crystal & symmetry & system & method & result \\
\hline
Ti3RhPt2 & P4/mmm & (110) surface, 8.0 Å film & HSE06 & calculated VBM–CBM gap 0.00 eV \\
SnSb3Te6 & #8 & sheet, 2 layers & HISS & E_vac − EF 5.12 eV \\